{"compound": "TiGeNbTe4", "space_group": "Cm", "method": "r2SCAN+rVV10", "magnetization M [μB/atom]": 0.00}
{"compound": "BaNiN", "space_group": "Pnma", "method": "GGA-PBEsol", "incompressibility [GPa]": 63}